First-principles data

- Sc8OsAg2 (C2/m): DFT-r2SCAN electrons per atom (filled shells, Sc 3d) 1.9, band centre from the Fermi level (filled shells, Sc 3d) -1.30 eV, electrons per atom (filled shells, Os 5d) 7.2, band centre from the Fermi level (filled shells, Os 5d) -2.35 eV, electrons per atom (filled shells, Ag 4d) 9.7, band centre from the Fermi level (filled shells, Ag 4d) -5.40 eV